amorphous indium gallium oxide with an atomic In:Ga ratio of 1:2, O atom (bonded to 4 In; 3.25 Å from the defect) at interstitial H (charge +1; as a hydroxyl; nearest metals Ga at 2.3 Å, In at 2.4 Å, In at 2.6 Å, Ga at 2.7 Å and In at 2.9 Å) | HSE06 on r2SCAN geometries (remark: such values missed their lab check; a learned potential made the glass) | ¹⁷O NMR quadrupolar coupling parameter C_Q -3.12 MHz
α-Al2O3, W_i, charge +2, spin 1, about S6 symmetry, nucleus: Al with 6 O at 1.82 to 2.00 Å, 3.71 Å from the atom with the most spin, mean of 6 alike | r2SCAN on HSE06 geometries | ²⁷Al CQ -3.00 MHz | Voronoi spin population of the atom 0.003 electrons
amorphous indium zinc oxide with an atomic In:Zn ratio of 5:1, Zn atom (neighbours O at 1.87, 1.92, 1.96 and 2.21 Å; nearest metal Zn at 2.60 Å; 2.49 Å from the defect) at an O vacancy (charge +2; the missing O was bonded to 1 In and 2 Zn; nearest metals In at 2.2 Å, Zn at 2.3 Å, Zn at 2.5 Å, In at 3.2 Å and In at 3.7 Å) | HSE06 on r2SCAN geometries (remark: such values missed their lab check; a learned potential made the glass) | ⁶⁷Zn quadrupolar coupling constant C_Q 35.3 MHz | EFG asymmetry parameter η 0.86
H2O adsorbed on the Mo(321) surface precovered with 7.2 × 10^14 Cl atoms/cm², 1.11 nm² surface supercell | rev-vdW-DF2 | net Bader charge of the adsorbate 0.00 e | ΔΦ_ads -0.37 eV | wavenumber of the stiffest harmonic adsorbate mode 3534 cm^-1
amorphous gallium zinc oxide with an atomic Ga:Zn ratio of 2:1, Zn atom (bonded to 4 O; 3.93 Å from the defect) at interstitial H (charge +1; as a hydroxyl; nearest metals Ga at 2.4 Å, Zn at 2.4 Å, Ga at 2.6 Å, Ga at 3.1 Å and Ga at 3.3 Å) | HSE06 on r2SCAN geometries (remark: such values missed their lab check; a learned potential made the glass) | ⁶⁷Zn quadrupolar coupling constant C_Q -26.5 MHz
VAl3 (space group I4/mmm), D022 structure, in shear on (001) along [010], other stresses relaxed | r²SCAN (remark: not checked against measurements; approximate; only a few wavevectors were tested) | true stress at the onset of the first instability (soft phonon mode) 18.7 GPa | engineering shear strain at the onset of instability 21.1 %
monoclinic ZrO2 (space group P21/c), Hf on Zr's site next to Si on Zr's site, charge -1, spin 1/2, about C1 symmetry, nucleus: O with 1 Si at 1.69 Å and 2 Zr at 2.15 Å, 1.69 Å from the atom with the most spin | r2SCAN on HSE06 geometries | oxygen-17 quadrupole coupling constant (QCC) 2.19 MHz | Voronoi spin population of the atom 0.045 electrons
H2O2-induced oxidation in water of the Ge–Si linkage in a GeH2(SiH3)–SiH3 cluster representing SiGe, single-step oxidation, etchant concentration 1 mol L⁻¹, no added explicit H2O | ωB97M-V/SMD//B3LYP-D4 (remark: this method missed its lab check; ωB97M-V's barriers for Ge and SiGe are far above those from measured etch rates) | activation free energy at 25 °C (largest rise from the reactants or any earlier minimum) 159.0 kJ/mol | log10 k (Eyring, per bond, k in s⁻¹, 25 °C, 1 M etchant) -15.1 | log10 of the bimolecular Eyring rate constant per bond (L mol⁻¹ s⁻¹, 25 °C, dilute limit) -15.1
C (space group Fd-3m), Al on C's site next to interstitial C, in its lowest form at each charge | HSE06 (remark: the spin is unsure) | defect relaxation volume in charge state -1 at EF = E_VBM 20.4 Å³ | V_rel (q = -1, EF = CBM) 19.5 Å³ | lower bound over defect orientations of the formation energy change per unit tensile biaxial strain in the (001) plane, charge -1, Fermi level at VBM -1246 meV/% | upper bound over defect orientations of the formation energy change per unit tensile biaxial strain in the (001) plane, charge -1, Fermi level at VBM -669 meV/% | strain derivative of the defect formation energy for uniaxial stress along [110] (tensile strain positive), charge state -1, EF at the VBM, minimum over defect orientations -687 meV/% | strain coefficient of the formation energy (tension positive) for uniaxial loading along [110] with free lateral relaxation, most positive over orientations, charge -1, Fermi level at EV -309 meV/%
bare Rh(111) surface, ordered monolayer of the carboxylic acid C9H18O2 (R-COOH → RCOO* + ½ H2, R = octyl) | rev-vdW-DF2 (remark: this kind of calculation missed its lab check) | packing density with the lowest energy per molecule among 4.02, 4.6 and 5.36 4.02 molecules/nm²
HfZrO4 (space group Pc), Y_Zr–C_O center, polar orthorhombic phase, Hf and Zr in alternate (001) planes, charge +2, spin 1/2, on the O site with 2 Hf and 2 Zr at a mean 2.19 Å, about C1 symmetry, nucleus: C with 2 O at 1.38 to 1.39 Å, 1 Hf at 2.26 Å and 2 Zr at 2.34 to 2.75 Å, part of the defect and with the most spin | HSE06 | ¹³C hyperfine A-tensor eigenvalue closest to zero 8.32 MHz | ¹³C hyperfine principal value A2 (intermediate in magnitude) 12.0 MHz | largest-magnitude principal component of the carbon-13 HFC tensor 199 MHz | core contribution to A_iso(¹³C) -70.6 MHz
low-k organosilicate glass (SiCOH) with a 1:3 CH3:Si ratio (Si30C10O55H30 supercell), reaction Si-O + CH3OH → Si-OCH3 + H-O of one molecule with one Si-O bond, site-averaged over 3 representative bonds | r2SCAN on r2SCAN+rVV10 geometries (remark: barely checked against measurements; the glass is a bond-switching model; probably about 0.2 eV too low, to judge by coupled cluster on molecules) | reaction barrier measured from the free molecule and the empty glass 1.78 eV | reaction barrier measured from the molecule's most stable state beside the bond 1.77 eV